{"formula": "Bi2InCs2", "sg": "C2/m", "xc": "r2SCAN+rVV10", "mean Bader charge (Cs) [e]": 0.67, "mean Bader charge (In) [e]": 0.19, "mean Bader charge (Bi) [e]": -0.76}
{"formula": "RuFe3Zr2", "sg": "P63/mmc", "xc": "DFT-r2SCAN", "nearest neighbours (Fe–Fe) [Å]": 2.47, "nearest neighbours (Fe–Ru) [Å]": 2.57, "nearest neighbours (Zr–Ru) [Å]": 2.95}